- NiAuSn₄ (P4/mmm): PBEsol+DMFT maximum long-time d-shell magnetic moment in the paramagnetic phase 0.035 Bohr magnetons, largest instantaneous d-shell moment m_inst 0.953 Bohr magnetons, quasiparticle mass renormalization 1.074
- Sc₃Ru₃BP₂ (P6̄2m): PBEsol+DMFT maximum long-time d-shell magnetic moment in the paramagnetic phase 0.043 Bohr magnetons, largest instantaneous d-shell moment m_inst 1.472 Bohr magnetons